Calculated properties

compound  space group  case  functional  remark  result
amorphous In-Ga-Zn oxide (In:Ga:Zn = 4:1:1)  -  In atom (with a share of the trapped electrons; neighbours O at 2.09, 2.13 and 2.16 Å; nearest metal In at 2.85 Å; 2.69 Å from the defect) at interstitial H (charge -1; as a hydroxyl; nearest metals Ga at 2.4 Å, In at 2.7 Å, In at 2.7 Å, In at 2.9 Å and In at 3.1 Å)  r2SCAN  not checked against measurements; a learned potential made the glass; metals trap two of the electrons, and in HSE06 such forms are almost never as stable as charge +1; includes a lasting rearrangement of the glass; without the cell's charged background, about 0.2 eV higher per unit of positive charge; with the core hole its sign may differ  In 1s XPS binding energy shift (initial-state approximation) referenced to the mean of all In sites in the defect-free film 1.06 eV; change in the atom's initial-state In 1s binding energy on introducing the defect 0.86 eV
Si on C's site near the interface of SiO2 on the polar faces of 4H-SiC (model 3)  -  0.7 Å into the 4H-SiC from interface 1, the Si face, (0001), of 4H-SiC against SiO2, at a site bonded to 4 Si  HSE06  one site in one model; this method missed its lab check; includes rebonding  1D configuration coordinate offset ΔQ, charge states +2/0 7.1 amu^½ Å
amorphous indium zinc oxide with an atomic In:Zn ratio of 5:1  -  O atom (bonded to 3 In and 1 Zn at 2.01 to 2.24 Å), quenched, defect-free, sample ID 4  r2SCAN  such values missed their lab check; a learned potential made the glass  oxygen-17 quadrupolar coupling C_Q 2.56 MHz; quadrupole asymmetry parameter η 0.70
clean (100) surface of MgO  -  intact adsorbed GaEt3, adsorption density 0.71 nm⁻²  r²SCAN on r²SCAN+rVV10 geometries  -  adsorbate-induced VL shift vs. the surface before adsorption 0.40 eV
bare anatase TiO2(101)  -  recoil ejection of O from the surface, outermost surface O, 2-fold coordinated to Ti, kicked straight out along the normal, lateral cell area 1.16 nm², 0 K  r²SCAN molecular dynamics  not checked against measurements; from the kinematics of one elastic head-on hit from behind, so not a sputtering threshold  E<sub>min</sub> for He ions to deliver the threshold recoil 15.1 eV; E<sub>min</sub> for Ne ions to deliver the threshold recoil 9.82 eV; E<sub>min</sub> for Ar ions to deliver the threshold recoil 11.9 eV; E<sub>min</sub> for Kr ions to deliver the threshold recoil 18.0 eV; E<sub>min</sub> for Xe ions to deliver the threshold recoil 25.0 eV; threshold incident electron energy E<sub>th</sub> for knock-on ejection 66.3 keV
pristine Cu(100)  -  Cl atom (in Cl4W; bonded to W, and to Cu of the surface; one of 4 alike) of the adsorbed product of the step WCl5 → WCl4* + Cl*, adsorption density 0.99 nm⁻²  r²SCAN ΔSCF on r²SCAN+rVV10 geometries  not checked against measurements; may be in another magnetic state; the product may have lower forms  Cl 2p3/2 BE shift (after adding the work function of the surface without adsorbates, reference: Cl attached to H in HCl vapor) -4.60 eV; Cl 2p3/2 BE shift, initial-state part (adsorbate-free surface WF added, reference: Cl bonded to H in gas-phase HCl) 0.24 eV; Cl 2p3/2 BE shift due to final-state effects, referenced to Cl bound to H in HCl vapor (WF of the adsorbate-free surface added to the BE) -4.84 eV
ScF3(100) at its fivefold site  -  reaction Sc(acnac)2* + F* → Sc vacancy + ScF(acnac)2(g) (acnac = 4-iminopent-2-en-2-olate) at a top Sc atom (originally bonded to 5 F), 1.62 nm² cell  HSE06-D3(BJ)//r²SCAN+rVV10  not checked against measurements; a state may be metastable; includes a rearrangement of the surface; the vacancy's form may be peculiar to r2SCAN+rVV10  energy to desorb the etch product 4.71 eV
reaction Al(C2H5)3* → Al(C2H5)2* + C2H5* on Al-terminated RuAl(100) precovered with 1.9 chd per nm²  -  1.61 nm² cell, chd: 1,3-cyclohexadiene  harmonic transition-state theory on r²SCAN+rVV10//rev-vdW-DF2  the same calculation in rev-vdW-DF2 missed its lab check on clean surfaces' barriers; the barrier may be too high, as the path starts above the reactants' lowest state; may be too fast, as any rise to the separated fragments isn't counted  log10 of the forward rate constant in s⁻¹ at 200 °C -0.4; log10 of the forward rate constant in s⁻¹ at 300 °C 2.1; log10 of the forward rate constant in s⁻¹ at 400 °C 3.9; log10 γ (reaction probability per gas-phase collision with the surface, no blocking by the layer, 300 °C) -1.5
α-cristobalite SiO<sub>2</sub>(101) at a hydroxyl coverage of 4.9 nm⁻² (one OH per silanol Si)  -  reaction O-H* + B(OMe)3 → O-B(OMe)2* + MeOH (first ligand exchange), cell area 1.63 nm²  r²SCAN+rVV10  not checked against measurements  initial-state adsorption energy ΔE<sub>ads</sub> (negative if energetically favourable) -0.95 eV; net energy change from isolated reactants to isolated products -0.40 eV; E(adsorbed products before desorption) − E(separated reactants) -0.80 eV; gaseous product desorption energy 0.40 eV
titanium trialuminide  I4/mmm, #139  D0₂₂, ideal tension in [001], relaxed transverse and shear stresses  r2SCAN  -  elastic strain energy per atom under a tensile strain of 15% 192.6 meV/atom; elastic strain energy per atom under a tensile strain of 17.5% 249.7 meV/atom; elastic strain energy per atom under a tensile strain of 20% 310.4 meV/atom
hexagonal gallium nitride  -  (As<sub>N</sub>–Ca<sub>Ga</sub>) defect complex, charge +2, spin 1/2, about C1 symmetry, nucleus: Ca with 6 N at 2.17 to 2.65 Å and 2 Ga at 2.55 to 2.66 Å, part of the defect, 2.76 Å from the atom with the most spin  PBEsol on HSE06 geometries  -  ⁴³Ca nuclear quadrupole coupling constant 3.17 MHz; Voronoi atomic spin population ρ 0.024 electrons
clean (100) surface of TiN  -  one impact of a neutral 25 eV Kr atom, normal incidence, impact line 1.08 Å from a top N atom and 1.12 Å from a Ti atom 0.2 Å below the top, slab at 0 K  r²SCAN molecular dynamics  not checked against measurements; one trajectory, not a mean  KE of reflected Kr 7.94 eV; fraction of incident energy retained by the reflected Kr 31.8 %; θ<sub>f</sub> (scattered Kr, from normal) 5 deg; scattering angle of reflected Kr relative to the incident direction 175 deg
rhodium  Fm-3m, #225  cleavage along a (111) plane decorated with H interstitials, H coverage 8.0 atoms nm⁻² or 1 per 2 primitive 1×1 cells, no net cell charge, cleavage through a 2.19 Å interlayer gap  r2SCAN  not checked against measurements  change in rigid work of separation per H atom relative to the pure crystal -0.69 eV; theoretical cohesive strength for rigid-block separation 29.0 GPa; relative change in cohesive strength (peak traction) vs. the pure crystal -15.9 %
hydroxylated hexagonal La2O3(0001), with 10.0 OH per nm²  -  surface O atom (bonded to H and 2 La, and to Zn of the adsorbate; level with the adsorbate-free surface's top heavy atom; one of 3 alike) beside the adsorbed product of the step O-H* + ZnEt2 → O-ZnEt* + C2H6, coverage 0.83 per nm²  r²SCAN ΔSCF on r²SCAN+rVV10 geometries  its lab check passed, but had no case like this; one of several forms of this termination; the surface is metastable, as it has a lower form; the substrate's O line converged slowly; the product may have lower forms  ΔBE_initial(O 1s) vs. substrate peak 1.49 eV
sinoite (disilicon dinitride oxide)  -  point defect Co<sub>Si</sub>, charge -2, spin 3/2, about C1 symmetry, nucleus: N with 2 Si at 1.64 to 1.65 Å and 1 Co at 1.95 Å, 1.95 Å from the atom with the most spin  PBEsol on HSE06 geometries  -  isotropic part of the nitrogen-14 hyperfine tensor 4.27 MHz; ¹⁴N dipolar HFCC A<sub>dip</sub> (A∥ = A<sub>iso</sub> + 2A_dip) 1.04 MHz; quadrupolar coupling constant C<sub>Q</sub> for nitrogen-14 0.82 MHz; Voronoi atomic spin population ρ 0.088 electrons
diamond cubic silicon  Fd-3m, #227  point defect Rh<sub>Si</sub>, defects of charge -1, ignoring scattering from mobile carriers  r²SCAN + T-matrix and Boltzmann transport  this method missed its lab check on dopants that give free carriers; rough, as its electronic state depends on the k-points; its structure depends on the supercell's size  lattice contribution to the thermal conductivity at 300 K with 1 × 10¹⁷ defects per cm³ 162 W/m-K; κ<sub>ph</sub> (T = 300 K, n<sub>def</sub> = 1 × 10¹⁸ cm⁻³) 148 W/m-K; κ<sub>lat</sub>(300 K) at a defect concentration of 1×10¹⁹ cm⁻³ 106 W/m-K; κ<sub>latt</sub>(300 K) at a defect concentration of 1×10²⁰ cm⁻³ 46.4 W/m-K
otherwise clean InN(10-10)  -  reaction C2H5* + H* → C2H6(g) (recombinative desorption) at two bonded surface atoms (In-C2H5 and N-H), 1.61 nm² cell  rev-vdW-DF2//r²SCAN+rVV10  r2SCAN+rVV10 missed its lab check on barriers  activation energy E<sub>a</sub> 2.31 eV; backward barrier from the adsorbed products 1.10 eV
Ta<sub>2</sub>O<sub>5</sub> in the amorphous state  -  reaction Ta-O + HCl → Ta-Cl + H-O of one molecule with one Ta-O bond, one bond selected for low E<sub>TS</sub>, r = 2.01 Å, CN(attacked Ta) = 5 O, CN(leaving O) = 3 Ta, θ(Ta–O–Ta) = 100° and 141° relative to the bond  rev-vdW-DF2 on r²SCAN+rVV10 geometries  barely checked against measurements; a learned potential made the glass; probably about 0.2 eV too low, to judge by coupled cluster on molecules; the search is unsure in glasses with a metal; the attacked bond doesn't fully break  saddle-point energy (isolated molecule + pristine glass taken as zero) 0.42 eV; E<sub>a</sub> (from the molecule's lowest state next to the bond) 0.28 eV
amorphous indium gallium oxide with an atomic In:Ga ratio of 1:5  -  Ga atom (neighbours O at 1.91, 1.96, 1.98 and 2.05 Å; H at 1.58 Å; nearest metal Ga at 2.91 Å; 1.58 Å from the defect) at an O vacancy with one H 2.2 Å away (charge -1; as H on metal; the missing O was bonded to 3 Ga; the metals nearest to the vacant site are Ga at 1.5 Å, Ga at 1.6 Å, Ga at 2.2 Å, In at 3.2 Å and Ga at 3.4 Å)  r2SCAN  not checked against measurements; a learned potential made the glass; metals trap two of the electrons, and in HSE06 such forms are almost never as stable as charge +1; without the cell's charged background, about 0.2 eV higher per unit of positive charge; with the core hole its sign may differ  Ga 1s XPS binding energy shift (initial-state approximation) referenced to the mean of all Ga sites in the defect-free film -0.08 eV; change in the atom's initial-state Ga 1s binding energy on introducing the defect -0.55 eV
aqueous HF plus HCl cleavage of the Si-O bond at Si(OH)<sub>2</sub>-O in the strained SiO<sub>2</sub> ring model Si(OH)<sub>2</sub>O(SiH<sub>2</sub>O)<sub>2</sub>  -  extra explicit H2O: 3, etchant: 1 mol/L, preassociated, mechanism: associative, path: alternative to lowest found  PBE0-D3(BJ)/SMD//B3LYP-D4  this method missed its lab check  activation free energy at 25 °C (largest rise from the reactants or any earlier minimum) 65.0 kJ mol⁻¹
gaseous PHCl  -  name: chlorohydridophosphorus  binary-encounter-Bethe (BEB) theory on G0W0 levels//ωB97X-D3(BJ)  not checked against measurements  ⟨σ<sub>ion</sub> v⟩ for Maxwellian electrons at kT_e = 2 eV 2.4e-16 m³/s; ⟨σ<sub>ion</sub> v⟩ for Maxwellian electrons at kT_e = 3 eV 1.9e-15 m³/s; ⟨σ<sub>ion</sub> v⟩ for Maxwellian electrons at kT_e = 5 eV 1.2e-14 m³/s; ⟨σ<sub>ion</sub> v⟩ for Maxwellian electrons at kT_e = 10 eV 5.9e-14 m³/s
amorphous In-Zn oxide (In:Zn = 1:1)  -  In atom (bonded to 6 O at 2.11 to 2.34 Å), defect-free, quenched sample 5  r2SCAN  such values missed their lab check, which had only other elements; a learned potential made the glass  ¹¹⁵In NQCC (C_Q) -82 MHz; quadrupole asymmetry parameter η 0.52
tetragonal Hf<sub>0.5</sub>Zr<sub>0.5</sub>O<sub>2</sub> (P42/nmc)  -  polar-phase (101) in-plane lattice, ε<sub>∥</sub> = +2%, this phase in its lowest-energy epitaxial orientation, single quasirandom Hf<sub>16</sub>Zr<sub>16</sub>O<sub>64</sub> supercell  r2SCAN  the same calculation in r2SCAN+rVV10 missed its lab check; the tetragonal cell is distorted, and is tetragonal only on average  relative energy with respect to the ferroelectric Pca2_1 film 35.8 meV per formula unit
AlSb  F-43m  Hf on Al's site, charge +1, no free-carrier scattering, 1e20 defects/cm³, 300 K, relaxation-time approximation  r²SCAN + T-matrix and Boltzmann transport  this method missed its lab check on dopants that give free carriers; the defect's scattering is probably a little low  cut-off frequency below which phonon modes account for 50% of the lattice heat conduction 1.7 THz; phonon mean free path at 50% cumulative thermal conductivity 140 nm
amorphous Ga-Zn oxide (Ga:Zn = 1:1)  -  Ga atom (bonded to 4 O; 2.57 Å from the defect) at an O vacancy (charge +2; the missing O was bonded to 2 Ga and 1 Zn; nearest metals Ga at 1.7 Å, Ga at 2.0 Å, Zn at 2.3 Å, Ga at 2.6 Å and Ga at 2.7 Å)  LAK on r²SCAN geometries  such values missed their lab check; a learned potential made the glass; the sign means little, as η is near 1  nuclear quadrupole coupling constant C_Q of ⁷¹Ga 27.7 MHz
rhodium aluminide  Pm-3m, #221  S bound to the Al vacancy  r²SCAN+rVV10 on rescaled r²SCAN geometries  not checked against measurements; the small cell strains the interstitial, raising its energy  base-10 logarithm of the number of vacancies per host atom needed to bind half of the sulfur atoms at 100 °C -50.3; base-10 logarithm of the number of vacancies per host atom needed to bind half of the sulfur atoms at 400 °C -28.2; base-10 logarithm of the number of vacancies per host atom needed to bind half of the sulfur atoms at 800 °C -18.0
OH-terminated 4H-SiC(0001), one OH per outermost Si atom  -  ordered monolayer of the silanetriol C2H8O3Si (O-H* + R-Si(OH)3 → O-Si(OH)2R* + H2O, R = ethyl), packing density 4.88 molecules/nm², 2 per supercell  rev-vdW-DF2  this kind of calculation missed its lab check; on the hexagonally stacked one of this polytype's two terraces; the silanes aren't cross-linked  monolayer height, measured from the uncoated surface's highest atom to the molecules' highest atom with H omitted 4.4 Å
rhombohedral antimony telluride  -  point defect Pt<sub>i</sub>  HSE06  a lower state may be missing; a further charge may be stable; this method missed its lab check  single stable charge state of the dopant 0.00 e
a bilayer of PtSSe (S-Pt-Se from the bottom) on PtSSe (Se-Pt-S from the bottom) in AcB CaB stacking  -  sites lettered from the bottom, anions in capitals  rev-vdW-DF2  not checked against measurements; sensitive to the choice of valence shells  interlayer distance between facing atomic planes 2.692 Å
bimolecular gas-phase exchange Al(CH<sub>3</sub>)<sub>2</sub>Cl + SiCl(CH<sub>3</sub>)<sub>3</sub> → Al(CH<sub>3</sub>)Cl<sub>2</sub> + Si(CH<sub>3</sub>)<sub>4</sub>  -  -  ωB97X-D3(BJ)  -  length of the new aluminum–chlorine bond in the first reaction product 2.09 Å; first-product Mayer bond order for the newly created Al–Cl bond 1.21; first product's Hirshfeld charge on aluminum 0.56 e; distance between the newly bonded Si and C atoms in the second product 1.88 Å; Mayer's bond order for the new silicon-carbon bond in the second-listed product 1.12; Hirshfeld partial charge q(Si) in the second product 0.39 e
bimolecular gas-phase exchange CoCl<sub>2</sub> + SiH<sub>2</sub>Cl<sub>2</sub> → CoHCl + SiHCl<sub>3</sub>  -  -  ωB97X-D3(BJ)  -  ΔS‡ at 298 K and 1 bar, quartet path, relative to separated reactants -154.2 J/(mol K); ΔZPE‡ (quartet path, from separated reactants) 2.5 kJ mol⁻¹
added nitrogen atom in amorphous Ti<sub>35</sub>Al<sub>15</sub>N<sub>50</sub>  -  single-cell value without ZPE, topmost saddle of the optimal percolation path, neighbors Ti (1.81 Å), Ti (1.98 Å), Ti (2.23 Å)  RPBE on rescaled r²SCAN geometries  not checked against measurements; exchange with the host's own atoms wasn't searched, and may be easier; for H in metallic glasses such barriers are mostly above the measured ones; a learned potential made the glass  activation energy Q<sub>p</sub> for permeation from gaseous N<sub>2</sub> on a per-atom basis 1.63 eV; activation energy for diffusion Q<sub>d</sub> 3.02 eV